Calculated properties

An O atom (bonded to 2 Ga and 1 Zn; 3.40 Å from the defect) at interstitial H (charge -1; as a hydroxyl; nearest metals Ga at 2.4 Å, Zn at 2.5 Å, Ga at 3.1 Å, Ga at 3.6 Å and Zn at 3.6 Å) in reduced-density amorphous InGaZnO$_4$ (ρ = 5.24 g cm⁻³) was studied in LAK on r2SCAN geometries (remark: such values missed their lab check; a learned potential made the glass; it may ionize in a larger cell; metals trap two of the electrons, and in HSE06 such forms are almost never as stable as charge +1; includes a lasting rearrangement of the glass), where its quadrupole coupling C_Q of ¹⁷O equals 4.82 MHz.